PBE run on TaNb2N3 (Immm) finished: lattice constant a = 3.123 Å, cell parameter along the b axis = 4.415 Å, cell length c = 9.408 Å, density = 10.47 g cm⁻³, average nearest-neighbor distance = 2.190 Å
PBEsol run on SnGeSi (Imma) finished: lattice constant a = 4.105 Å, cell parameter along the b axis = 4.180 Å, cell length c = 17.77 Å, density = 4.779 g cm⁻³, average nearest-neighbor distance = 2.490 Å
PBE run on Zr3Te2S (R32), +1.6% biaxial strain in the (0001) plane finished: lattice constant a = 6.490 Å, cell length c = 11.11 Å, density = 6.897 g cm⁻³, average nearest-neighbor distance = 2.817 Å, shortest center-to-vertex distance in the Zr coordination polyhedron = 2.798 Å, longest Zr bond length in the first coordination shell = 2.899 Å
LDA run on Y2Sc5N7 (R-3m), +2% biaxial strain in the (0001) plane finished: lattice constant a = 3.281 Å, cell length c = 54.61 Å, density = 4.897 g cm⁻³, average nearest-neighbor distance = 2.285 Å, shortest center-to-vertex distance in the Y coordination polyhedron = 2.365 Å, longest Y bond length in the first coordination shell = 2.365 Å